DFT results

## Ti2V in Cmmm
r2SCAN meta-GGA results
heat of formation: 0.03 eV atom⁻¹

## BaSrCdSb₂ in Cmc2₁, #36
r2SCAN+rVV10 results
number of electrons in occupied 5p states per Ba atom: 6.0
barycentre of the filled part of the Ba 5p band referenced to the valence band edge Ev: -13.74 eV
number of electrons in occupied 4d states per Cd atom: 10
barycentre of the filled part of the Cd 4d band referenced to the valence band edge Ev: -8.92 eV
number of electrons in occupied 5s states per Sb atom: 1.8
barycentre of the filled part of the Sb 5s band referenced to the valence band edge Ev: -8.63 eV